Calculated properties

orthorhombic LiTiF4 (space group Cmmm) by r2SCAN+U -> Ti–F nearest-neighbor distance 1.89 Å, Li–F nearest-neighbor distance 1.99 Å
monoclinic Eu2V2O7 (space group C2/m) by r²SCAN -> V–O nearest-neighbor distance 1.71 Å, Eu–O nearest-neighbor distance 2.40 Å
trigonal V2CS2 (space group P-3m1) by r2SCAN+rVV10 -> V–C nearest-neighbor distance 2.07 Å, V–S nearest-neighbor distance 2.35 Å
Nb2NiZn3 (space group P63/mmc) by r²SCAN -> Ni–Zn nearest-neighbor distance 2.46 Å, Nb–Zn nearest-neighbor distance 2.87 Å
rhombohedral Sc8As3PSe4 (space group R-3m) by r²SCAN -> Sc–P nearest-neighbor distance 2.63 Å, Sc–As nearest-neighbor distance 2.68 Å, Sc–Se nearest-neighbor distance 2.78 Å
monoclinic CdNp4O12 (space group C2/m) by r2SCAN+U -> Np–O nearest-neighbor distance 2.05 Å, Cd–O nearest-neighbor distance 2.26 Å
orthorhombic Ca2Pd2Ag (space group Immm) by r²SCAN -> shortest Pd–Pd distance 2.68 Å, Pd–Ag nearest-neighbor distance 2.73 Å, Ca–Pd nearest-neighbor distance 2.95 Å
trigonal Mn2SnF6 (space group P-31m) by r2SCAN+U -> Mn–F nearest-neighbor distance 2.12 Å, Sn–F nearest-neighbor distance 2.42 Å
monoclinic TiW (space group P21/m) by r²SCAN -> Ti–W nearest-neighbor distance 2.66 Å, shortest W–W distance 2.69 Å
tetragonal ZrNbMn2 (space group P4/mmm) by r²SCAN -> Nb–Mn nearest-neighbor distance 2.68 Å, Zr–Mn nearest-neighbor distance 2.99 Å
trigonal CsPbScCl6 (space group P312) by r2SCAN+rVV10 -> Sc–Cl nearest-neighbor distance 2.50 Å, Pb–Cl nearest-neighbor distance 2.87 Å, Cs–Cl nearest-neighbor distance 3.43 Å
orthorhombic V2MnSi (space group Ama2) by r²SCAN -> V–Mn nearest-neighbor distance 2.28 Å, shortest V–V distance 2.28 Å, Mn–Si nearest-neighbor distance 2.55 Å
orthorhombic BaSr5Ca2 (space group Pbam) by r²SCAN -> Sr–Ca nearest-neighbor distance 4.19 Å, shortest Sr–Sr distance 4.21 Å, Ba–Sr nearest-neighbor distance 4.26 Å
tetragonal Ca2Pt4AgSn3 (space group P-4m2) by r²SCAN -> Pt–Sn nearest-neighbor distance 2.58 Å, Pt–Ag nearest-neighbor distance 2.74 Å, Ca–Pt nearest-neighbor distance 3.22 Å
Ta5Mo4Fe (space group P4/mmm) by r²SCAN -> Ta–Fe nearest-neighbor distance 2.72 Å, Ta–Mo nearest-neighbor distance 2.76 Å
rhombohedral Cr3C2 (chrome carbide) (space group R-3c) by r²SCAN -> Cr–C nearest-neighbor distance 1.97 Å